V_As near the HfO<sub>2</sub>/GaAs(110) interface, interface 1, upper (110) surface of GaAs adjoining HfO<sub>2</sub>: site 3.1 Å within GaAs, bonded to 4 Ga | TASK (remark: one site in one model; the defect moves or rebonds away from this site; not converged with the cell's size; the same calculation in HSE06 missed its lab check) | thermodynamic charge transition level ε(-1/-3) referenced to the GaAs valence band maximum: 0.94 eV
Ga replacing As near the interface of Al<sub>2</sub>O<sub>3</sub> on As-terminated GaAs(001), 3.4 Å into the GaAs from interface 2, the lower As-terminated (001) face of GaAs against Al2O3, at a site bonded to 4 Ga | HISS (remark: one site in one model; the same calculation in HSE06 missed its lab check) | thermodynamic charge transition level ε(-1/-2) referenced to the GaAs valence band maximum: 0.99 eV
an As vacancy near the interface of pseudomorphic Al0.25Ga0.75As on GaAs(001), 3.5 Å into the GaAs from interface 1, at a site bonded to 4 Ga | DFT-r2SCAN (remark: one site in one model; a metastable level in HSE06; the defect moves or rebonds away from this site; not converged with the cell's size; the same calculation in HSE06 missed its lab check) | thermodynamic charge transition level ε(-1/-2) referenced to the GaAs valence band maximum: 0.74 eV | thermodynamic charge transition level ε(-2/-3) referenced to the GaAs valence band maximum: 0.50 eV